## cubic Cu3Au(110)/tetragonal ScVO4(101)
r2SCAN+rVV10 results
remark: this method failed a lab check: work of separation
work of separation: 1.17 J/m²

## Ru3Rh electrode on amorphous HfSiO4
r2SCAN results
remark: a learned potential made the glass
work function of the parted electrode: 4.53 eV
unrelaxed work of separation: 1.01 J/m²

## interface of GaSb with In0.75Al0.25As0.9375Sb0.0625 on a (001) GaSb substrate
HSE06 with spin–orbit coupling results
electron barrier from the first layer into the second: -0.576 eV
hole barrier from the first layer into the second: 0.567 eV
calculated first layer's gap: 0.589 eV
calculated second layer's gap: 0.580 eV

## tetragonal NaMgAs(001)/cubic SrTiO3(100)
r2SCAN+rVV10 results
work of separation: 0.788 J/m²
shortest distance across: 2.33 Å
interface dipole: -0.802 eV

## tetragonal Ni3P(110)/cubic PtAs2(100)
r2SCAN+rVV10 results
shortest distance across: 2.22 Å
interface dipole: -0.315 eV

## orthorhombic PtO2(010) deposited on cubic Mg2Si(110)
r2SCAN+rVV10 with HSE06 band edges results
valence offset (film less substrate): -0.977 eV
conduction offset (film less substrate): 0.598 eV

## cubic BaZrO3(110)/monoclinic SrBiO3(010)
r2SCAN+rVV10 results
work of separation: 2.37 J/m²
shortest distance across: 2.06 Å
interface dipole: 0.103 eV

## CaTaB4 in Pbam, No. 55
r2SCAN results
bulk modulus: 184 GPa